Simulation summary

Calculations on triclinic Fe<sub>2</sub>LaO<sub>12</sub>Sr<sub>3</sub>Ta<sub>2</sub> (space group P1, No. 1) with r2SCAN+U yield an electrons per atom (filled shells, La 5d) of 1.1, a band centre from the valence band top (filled shells, La 5d) of -4.66 eV, an electrons per atom (filled shells, La 4f) of 0.2, a band centre from the valence band top (filled shells, La 4f) of -3.65 eV, an electrons per atom (filled shells, Fe 3d) of 5.9 and a band centre from the valence band top (filled shells, Fe 3d) of -5.47 eV.